Computed values

compound & symmetry & system & functional & remark & ΔE_f [eV per atom] \\
\hline
VAl & #187 & - & GGA-PBEsol & - & -0.1 \\
10H-PbI2 & - & two-dimensional (2D) nanosheet, number of layers: 1 & r²SCAN+rVV10 & doubtful: it includes the strain energy of another functional's geometry & -0.9 \\
Zn2Cd4TeS5 & #5 & - & PET-MAD-S 1.6+D3(BJ) (machine-learned potential) & - & -0.8 \\
B8As4Bi3Sb & #119 & - & GGA-PBE & - & 0.4 \\
HfSSe & #156 & - & PBE+D3(BJ) & - & -1.5 \\
In3AlGa4Sb8 & #160 & - & DFT-LDA & - & -0.1 \\
La2Be3As2P2 & #38 & - & AM05 & doubtful: it includes the strain energy of another functional's geometry & -0.6 \\
GaAlInSc2N5 & #12 & - & DFT-LDA & doubtful: it includes the strain energy of another functional's geometry & -1.3 \\